Computed values

r2SCAN with semicore states run on amorphous form of InGaZnO₄, O atom (bonded to 1 In, 2 Ga and 1 Zn at 1.87 to 2.17 Å), sample 4, generated by quenching, no defect introduced (remark: such values missed their lab check; a learned potential made the glass) finished: C_Q(¹⁷O) = 3.51 MHz
r2SCAN run on amorphous In-Ga-Zn oxide (In:Ga:Zn = 3:1:2), O atom (bonded to 3 In and 1 Zn; 3.40 Å from the defect) at interstitial H (charge +1; as a hydroxyl; nearest metals In at 2.6 Å, In at 2.7 Å, In at 2.8 Å, Ga at 2.8 Å and In at 2.9 Å) (remark: such values missed their lab check; a learned potential made the glass) finished: C_Q(¹⁷O) = 1.90 MHz, quadrupole asymmetry parameter η = 0.86